Computed values

formula	symmetry	method	mean atomic volume [Å3/atom]
Ni3Cu3Sn2	Pmm2	LDA	12.6
In5Sb4As	Imm2, #44	PET-MAD-S 1.6 (machine-learned potential)	33.6